{"compound": "α-cristobalite SiO2(101) surface with 4.9 single silanol groups per nm²", "system": "band of the Si-O stretch of O bonded to Hf and Si (mixed with the Hf-O stretch of O bonded to Hf and Si; one mode per cell) at the reacting site after the step O-Hf(NEtMe)(OH)2* + H2O → O-Hf(OH)3* + HNEtMe (earlier: Hf(NEtMe)4 binds at O-H and loses NEtMe as HNEtMe, then H2O replaces the grafted group's NEtMe with OH, releasing HNEtMe (twice)), A_cell = 1.6 nm²", "method": "rev-vdW-DF2", "remark": "the product may have lower forms", "average bond length for the stretching mode [angstrom]": 1.621}